Simulation summary

At the r2SCAN+rVV10 level, the (0001) facet of Ca5As3 in P63/mcm, hexagonal (outermost layer 2 Ca, subsurface Ca3As3) shows a WF of 2.95 eV.

At the r2SCAN level, the (0001) surface of Ca2Ni3CuSi2 in P3m1 (ending in Cu over Si) shows a WF of 4.78 eV.

According to r2SCAN, the (10-10) facet of Y2RhSi3 in P63/mmc, hexagonal (outermost layer Y, subsurface 4 Si) has a WF of 3.59 eV.

At the r2SCAN level, the (001) facet of ZrCuSi2 in P4/nmm, tetragonal (outermost layer 2 Cu, subsurface Si) shows a WF of 4.59 eV.